Simulation summary

We ran PBEsol ΔSCF on r2SCAN+rVV10 geometries on a surface Zn atom (bonded to 4 O; 1.3 Å below the adsorbate-free surface's top heavy atom) beside intact adsorbed H2S on (0001) face of wurtzite-structure ZnO after hydroxylation, carrying 5.6 OH bridges per nm² (surface coverage 0.92 nm⁻²) (remark: its lab check passed, but had no case like this; the slab has an unscreened polarization field; the slab's own field lowers the top's lines by roughly 0.2 eV against the substrate's; its calibration, in a metal, may not carry over; at best metastable, as a reacted form is lower; a bond of the surface opens) and found that its EB(Zn 2p3/2) (adsorbate-free surface E_vac = 0, calibrated to one experimental line) is 1024.65 eV.